As measured, unstrained GeO2 (hexagonal, quartz type, P3121) has a band gap of 6.6 eV.
Q: What does HSE12s give for α-quartz GeO2 (P3121) (uniaxial strain ε = +1.6% along [1-100])?
A: The calculated direct band gap is 5.929 eV.